{"compound": "gas-phase dissociation GeH2(tBu) → GeH2 + tBu", "method": "ωB97M-V//ωB97X-D3(BJ)", "remark": "not checked against measurements", "bond dissociation energy (BDE) at 0 K [eV]": 1.73}
{"compound": "the gas-phase dissociation Hdmae → NMe2 + CH2CH2OH", "system": "parent molecule: 2-dimethylaminoethanol", "method": "B2GP-PLYP-D3(BJ)//ωB97X-D3(BJ)", "remark": "not checked against measurements", "bond dissociation energy (BDE) at 0 K [eV]": 3.32}